First-principles data

interface between YPd3 and Si(001) by r2SCAN meta-GGA => interface energy E_int -0.05 J/m^2
PtSi(100) deposited on YInO3(11-20) by r2SCAN+rVV10 with HSE06 band edges (remark: this method failed a lab check: a barrier's change between two metals on one substrate) => n-type barrier height 0.13 eV, p-type barrier height 3.44 eV
AlSb(110)/hexagonal BN(0001) by r2SCAN+rVV10 => work per unit area to separate the interface into two free surfaces 0.21 J/m^2, closest atomic contact across the interface 3.65 angstrom, interface dipole potential 0.20 eV
interface between WSi2 and AlGaSb2(110) by r2SCAN with HSE06 band edges (remark: this method failed a lab check: a barrier's change between two contacts on one III–V crystal; this method failed a lab check: a barrier's change between two nitrides or other such compounds on Si or Ge) => n-type barrier height 0.32 eV, p-type barrier height 0.53 eV
Pm-3m PrHg(110) on Cmcm AgCuS(010) by r2SCAN+rVV10 (remark: this method failed a lab check: work of separation) => work per unit area to separate the interface into two free surfaces 1.83 J/m^2
a-HfSiO4 covered by crystalline Ta3Ru, with 7 O/nm² at the interface by r2SCAN meta-GGA (remark: a learned potential made the glass) => electrode work function (WF) after interface cleavage 4.844 eV, unrelaxed work of adhesion 1.644 J/m^2
LaOCl(001)/Al(100) by r2SCAN+rVV10 (remark: this method missed its lab check) => clamped-ion relative permittivity of the film in the thickness direction 3.95
P-4m2 AlGaAs2(100) [zincblende (110)] on Pmc21 ScAlN2(110) [wurtzite (10-10)] by r2SCAN+rVV10 with HSE06 band edges => barrier height for holes going from the film to the substrate 1.42 eV, barrier height for electrons going from the substrate to the film -1.04 eV
Ru(0001)/InS(010) by r2SCAN+rVV10 (remark: this method failed a lab check: work of separation) => work per unit area to separate the interface into two free surfaces 2.71 J/m^2
HfTe3(001) deposited on SiC(100) [F-43m] by r2SCAN+rVV10 with HSE06 band edges (remark: this method failed a lab check: a barrier's change between two metals on one substrate) => n-type barrier height -0.14 eV, p-type barrier height 2.37 eV
the interface of Ge on Si(111) by r2SCAN meta-GGA => barrier height for holes going from Ge to Si 0.84 eV, barrier height for electrons going from Si to Ge 0.27 eV
Pnma NiGe(001) on Fm-3m BaSe(100) by r2SCAN+rVV10 => closest atomic contact across the interface 2.55 angstrom, interface dipole potential 1.73 eV